DFT results

Task: estimate the LDA result for MgYPdAg(1 1 0) in F-43m, cubic (21.6 Å thick).
Answer: work function 3.2 eV

Q: What does HSE give for NbCo5(1 0 0) in Cmmm, orthorhombic (7.1 Å thick)?
A: The work function is 4.3 eV.

Task: estimate the HSE result for the (100) surface of Ta3NbV in C2/m (6.6 Å film).
Answer: work function 3.6 eV

Task: estimate the r²SCAN result for FePt3Ga(0 0 1) in C2/c, monoclinic (4.4 Å thick).
Answer: work function 5.0 eV

Task: estimate the GGA-PBEsol result for PtAg5(1 1 0) in P4/mmm, tetragonal (4.0 Å thick).
Answer: work function 4.8 eV

Task: estimate the SOGGA result for the (110) surface of Sc4RuAg3 in P4/mmm (11.5 Å film).
Answer: work function 3.7 eV

Task: estimate the r2SCAN+SOC result for PdRhSe3(10-10) in R-3, rhombohedral (7.3 Å thick).
Answer: work function 5.2 eV

Task: estimate the HSE result for the (110) surface of ScZrRh2 in Fm-3m (9.1 Å film).
Answer: work function 4.1 eV

Q: What does HSE give for CaNiGe(1 0 0) in P4/nmm, tetragonal (12.4 Å thick)?
A: The work function is 3.3 eV.

Task: estimate the HSEsol result for ZrRh8Sb2(0 0 1) in Immm, orthorhombic (6.1 Å thick).
Answer: work function 4.9 eV

Task: estimate the GGA-PBEsol result for Sr2CoReO6(0 1 0) in P2_1/c, monoclinic (8.3 Å thick) (remark: not the ground state; doubtful).
Answer: work function 4.2 eV

Task: estimate the GGA-PBEsol result for C40 tantalum digermanide(0001) (6.7 Å thick).
Answer: work function 4.4 eV